Simulation summary

- silicon (110), monolayer hydrogen-terminated (one H per top Si atom), after 0.8 H per nm² are replaced by bromine, surface unit cell of 1.25 nm²: r2SCAN+rVV10 (remark: this method missed its lab check on level shifts) vacuum level offset between the modified and unmodified surfaces (modified minus unmodified), referenced to the bulk-like region of the slab 0.17 eV
- S at the Σ7 STGB (boundary plane (21-30), tilt axis [0001]) in hcp Ru, substitutional at Ru site, 1.64 solute atoms/nm²: LAK + Landauer transport (remark: the same calculation in r2SCAN missed its lab check on pure metals' clean boundaries; may not be converged) change in specific resistance relative to the clean grain boundary 0.127 fΩ m², resistance–area product (RA) 0.706 fΩ m², mean electron reflection probability 50.9 %, area-normalized Landauer conductance 0.7213 ×10¹⁵ S/m²
- interstitial O2 in a-InGaZnO4, void-adjacent site whose q = 0 configuration is triplet O2 bound end-on to Zn, O–Zn = 2.25 Å, distal O not metal-bound: HISS (remark: a learned potential made the glass; not checked against measurements, and a related check on crystals missed; one site in one model) transition level ε(2-/0) measured down from the CBM 1.12 eV, transition level ε(1-/0) measured down from the CBM 1.33 eV, transition level ε(2-/1-) measured down from the CBM 0.91 eV
- gas-phase dissociation Si(iBu)Cl3⁺ → SiCl3 + iBu⁺ (rearranged): ωB97M-V//ωB97X-D3(BJ) (remark: not checked against measurements) dissociation energy (T = 0 K) 0.40 eV
- *CoH(PF3) → *Co(PF3) + *H over Co(0001): rev-vdW-DF2 (remark: this method puts whole depositions too far uphill; a ligand is bound by another atom than usual; a bond is so stretched that an adsorbate may be little more than its pieces) ΔE_rxn (species adsorbed separately) -0.15 eV
- HfO2 (space group Pca21), N on O's site, on the 4a site with 3 Hf + 1 O neighbours at a mean 2.21 Å: HSE06 (remark: a further charge may be stable; not checked against measurements) lowest thermodynamically stable charge state -1 e
- process MoH(CO)4(g) + e⁻ → Mo(CO)4(g) + H⁺(g) + 2e⁻: r2SCAN-D4//ωB97X-D3(BJ) (remark: not checked against measurements) thermodynamic threshold energy at 0 K 15.27 eV
- amorphous Al2O3 with 7.2×10¹⁴ OH/cm², MoO2Cl2 adsorbed on a full inhibitor layer of CF3COOH (bound by CF3COOH + OH* → C2O2F3* + H2O; 3.6 per nm²), 1.11 nm² surface unit cell: transition-state theory on optB88-vdW//r2SCAN+rVV10 (remark: not checked against measurements; one patch of a glass that a learned potential made; the slab has a lower form; with estimated vibrations) Arrhenius E_des for intact molecular desorption at 400 °C 0.79 eV, 250 °C rate constant for desorption as the intact molecule, as log10(k/s⁻¹) 10.1, 400 °C rate constant for desorption as the intact molecule, as log10(k/s⁻¹) 11.8, 550 °C rate constant for desorption as the intact molecule, as log10(k/s⁻¹) 12.9
- TiN(111) capped by 1 ML O in the next-layer N positions, with one in three O bearing H, reaction O-H* + MoO2Cl2 → O-MoOCl2(OH)*, 10 Pa gas pressure, 0.93 nm² cell: transition-state theory on optB88-vdW//r2SCAN+rVV10 (remark: r2SCAN+rVV10 missed its lab check on sticking probabilities; crowded by its periodic images; the adsorbed molecule is an ion) log10 of the forward rate constant from the adsorbed state (s⁻¹) at 250 °C 12.6
- hexagonal RhB (rhodium boride) (space group P6_3/mmc): RPBE lattice parameter a 3.393 Å, unit-cell parameter c 4.173 Å [experiment: a = 3.309, c = 4.224 Å (hexagonal)]
- NiSi2 (space group Fm-3m), As on Si's site next to a vacancy of Si, in the lowest form on its migration path: PBEsol (remark: not checked against measurements) minimum principal component of the elastic dipole tensor (positive = expansive) -7.5 eV, intermediate eigenvalue of the elastic dipole tensor (positive for lattice expansion) -6.1 eV, largest eigenvalue of the defect force-dipole tensor (positive when the defect expands the lattice) -3.1 eV
- Sr-substituted m-phase ZrO2 (P21/c) with a Sr cation fraction of 3.12% and a compensating O-vacancy fraction of 1.56%, lattice-matched to the polar phase's (001) plane under -2% biaxial strain, own minimum-energy orientation, cation disorder from a single Zr31SrO63 SQS: r²SCAN (remark: not checked against measurements) mean static dielectric constant at fixed strain 19.3, static ε_zz at fixed strain, z along the film normal, the long axis along z and the twofold axis normal to z 16.6, direction-averaged optical permittivity 4.83, lowest principal static κ at fixed strain 16.3, intermediate principal static dielectric constant at constant strain 20.5, largest eigenvalue of the static dielectric tensor at fixed strain 21.1
- gas-phase reaction Y(nPr)3 → Y(nPr)2 + nPr: a collision-limit estimate on r2SCAN-D4//PBE0-D3(BJ) (remark: not checked against measurements) log10 of an upper bound on the high-pressure rate constant in s⁻¹ at 200 °C -7.3, log10 of an upper bound on the high-pressure rate constant in s⁻¹ at 300 °C -2.4, log10 of an upper bound on the high-pressure rate constant in s⁻¹ at 400 °C 1.0
- the gas-phase ion-pair formation e⁻ + GaCl2(NHtBu) → GaCl2⁻ + NHtBu⁺ (rearranged) + e⁻: B2GP-PLYP-D3(BJ)//ωB97X-D3(BJ) (remark: not checked against measurements) thermodynamic threshold energy at 0 K 5.43 eV
- single Y adatom on a free-standing pristine 1T-TiS2 monolayer, at its final position after adsorption: r2SCAN+rVV10 (remark: the spin state depends on the k-mesh) Hirshfeld atomic spin moment, Y 0.03 μB, net spin moment 2.03 μB
- As dangling bond (backed by one Al, one Ga and one In) with added Cl near the interface of Al2O3 on As-terminated In0.5Ga0.5As(001), site in In0.5Ga0.5As, distance to interface 2 = 0.8 Å, lower (001) face with As termination, next to Al2O3: TASK (remark: one site in one model; one charge is only metastable; a lower structure may be missing; the passivant doesn't stay bonded at the defect; includes a wider rearrangement of the stack; the defect moves or rebonds away from this site; the same calculation in HSE06 missed its lab check) thermodynamic charge transition level ε(-1/-2) referenced to the In0.5Ga0.5As valence band maximum -0.15 eV
- cubic HfN (hafnium nitride) (space group Fm-3m), manganese interstitial migration: PBEsol on r2SCAN geometries (remark: not checked against measurements) barrier to long-range 3D migration 0.69 eV, formation energy of the highest transition state for Mn migration, referenced to bulk Mn 8.05 eV
- isolated neutral N–Te atom pair, pair energy minus the sum of the isolated-atom energies, lowest state found: scalar-relativistic CCSD(T) (remark: not checked against measurements) interaction energy at a separation of 1 Å 67.07 eV, interaction energy at a separation of 1.1 Å 40.56 eV, interaction energy at a separation of 1.2 Å 23.16 eV, interaction energy at a separation of 1.3 Å 12.08 eV, interaction energy at a separation of 1.4 Å 5.245 eV, interaction energy at a separation of 1.5 Å 1.216 eV
- orthorhombic Ta3N5, Cl_i center: HSE06 closest chlorine–nitrogen distance, charge state +1 1.83 Å, closest chlorine–tantalum distance, charge state -1 2.48 Å
- reaction Rh(EtCp)(CO)2* + O* → Rh(EtCp)(CO)* + CO2* on Rh(111): rev-vdW-DF2 (remark: this method puts whole depositions too far uphill) ΔE_rxn (species adsorbed separately) 0.40 eV
- the gas-phase ligand exchange Ru(acac)2(CO)2 + Si2H6 → RuH(acac)(CO)2 + CH3C(O)CHC(CH3)OSiH2SiH3, acac: acetylacetonate: PBE0-D3(BJ)//ωB97X-D3(BJ) (remark: not checked against measurements) H(products) − H(reactants) at 298 K 22.4 kJ mol⁻¹
- bare Cu(111) slab, N atom (bonded to 2 C, and to Cu of the surface) of intact adsorbed pyridine, adsorbate coverage of 1.14 per nm²: RPBE ΔSCF on r2SCAN+rVV10 geometries (remark: its lab check passed, but had no case like this) binding energy of the N 1s photoemission line (zero at the Fermi level, calibrated using one measured line) 399.11 eV
- dipolar dissociation (DD) channel e⁻ + PClBr2 → Cl⁻ + [PBr2]⁺ + e⁻ (gas phase): CCSD(T)//ωB97X-D3(BJ) (remark: not checked against measurements) thermodynamic threshold energy at 0 K 8.04 eV
- aqueous-phase breaking of the Ge-H bond of GeF3-H by the F⁻ ion, with 3 extra explicit water molecules and 1 M etchant, via an associative route: ωB97M-V/SMD//B3LYP-D4 (remark: this method missed its lab check; no saddle was found, so a constrained structure stands in for it) first transition-state free energy with respect to infinitely separated reactants (germanium–oxygen bond formation and hydrogen transfer, 25 °C) 53.0 kJ mol⁻¹